Crystal  Symmetry  Functional  Remark  Result
La2O  P4/mmm  DFT (r2SCAN)  metallic, and in good metals electrons carry most of the heat  electronic thermal conductivity LσT at 300 K (Wiedemann–Franz) 13.00 W/(m·K); Debye velocity vD 2.26 km/s; maximum sound velocity over all directions 4.20 km/s; min. single-crystal sound speed (all directions) 1.77 km/s; polycrystalline acoustic impedance 28.2 MRayl; Cahill–Watson–Pohl κL,min at T = 300 K 0.53 W/(m·K)
rock salt ZrN  -  DFT (r2SCAN)  metallic, and in good metals electrons carry most of the heat  electronic thermal conductivity LσT at 300 K (Wiedemann–Franz) 51.00 W/(m·K); Debye velocity vD 5.13 km/s; maximum sound velocity over all directions 8.75 km/s; min. single-crystal sound speed (all directions) 4.16 km/s; polycrystalline acoustic impedance 58.6 MRayl; Cahill–Watson–Pohl κL,min at T = 300 K 1.39 W/(m·K)
Sc3Cu4Si4  #71  r²SCAN+rVV10  metallic, and in good metals electrons carry most of the heat  κe at 300 K (Wiedemann–Franz, r2SCAN) 44.00 W/(m·K); Debye velocity vD 4.67 km/s; maximum sound velocity over all directions 7.32 km/s; min. single-crystal sound speed (all directions) 3.98 km/s; polycrystalline acoustic impedance 36.0 MRayl; Cahill–Watson–Pohl κL,min at T = 300 K 1.17 W/(m·K)